First-principles data

We ran DFT-PBE on NbRu<sub>2</sub>Al (P4/mmm, tetragonal) (shear strain of +4.5% between the [110] and [001] directions) and found that its near-Fermi-level density of states (DOS, window half-width ≈ 0.2 eV) is 0.315 states/eV per atom and its average v<sub>F</sub> is 4.400 10⁵ m/s.

When ordered Ge<sub>1.5</sub>Si<sub>1.5</sub>N<sub>4</sub> (R-3m, rhombohedral) (-2.4% strain applied along the [0001] axis) is calculated with DFT-PBEsol, the strain energy E<sub>s</sub> is 10.54 meV/atom and the longitudinal stress in uniaxial tension (+) or compression (−) is -15.37 GPa.